crystal & space group & method & average distance from Bi to its 5 nearest neighbors [Å] \\
\hline
triclinic BiSbS$_2$Br$_2$ & P$\bar{1}$ & r2SCAN+D3(BJ) & 2.821 \\